We ran harmonic transition-state theory on rev-vdW-DF2 on the reaction HCOOH* → HCO* + OH* on Ru(0001) precovered with 3.1 Me-amd per nm² (1.59 nm² cell, Me-amd: N,N'-dimethylacetamidinate) (remark: this method missed its lab check on clean surfaces' barriers; any barrier to entering the layer is left out) and found that its log10 of the unblocked reaction probability per gas-surface encounter at 300 °C (no blocking by the layer) is -5.0.
We ran harmonic transition-state theory on optB88-vdW//rev-vdW-DF2 on the reaction HI* → H* + I* on Ir(111) precovered with 5.8 I per nm² (1.03 nm² cell) (remark: the same calculation in rev-vdW-DF2 missed its lab check on clean surfaces' barriers; any barrier to entering the layer is left out) and found that its log10 of the unblocked reaction probability per gas-surface encounter at 300 °C (no blocking by the layer) is 0.0.